Q: What does transition-state theory on r2SCAN+rVV10 give for one Kr atom in amorphous HfAl2O5 network (at one cell's bottleneck, in a ring of 5 Al and 5 O atoms, centred 1.17 Å from the nearest atom of the undisturbed glass, closest contact Kr to Al 2.48 Å) (remark: not checked against measurements; a learned potential made the glass; bonds of the glass change; a lower path may be missing; uncertain by an order of magnitude or more; a real film may be far more permeable)?
A: The log10 of the permeability in mol/(m s Pa) (that cell's, dilute gas, 25 °C) is -116.2, the log10 of the permeability in mol/(m s Pa) (that cell's, dilute gas, 200 °C) is -78.7 and the log10 of the permeability in mol/(m s Pa) (that cell's, dilute gas, 400 °C) is -59.7.